According to PBEsol, tetragonal NbPd<sub>2</sub>Al (#123) has an electronic density of states near the Fermi level (within about 0.4 eV) of 0.598 states/eV per atom.

At the optB86b-vdW level, monoclinic Ba<sub>4</sub>Zn<sub>3</sub>Bi<sub>3</sub> (#8) shows an electronic density of states near the Fermi level (within about 0.4 eV) of 0.577 states/eV per atom.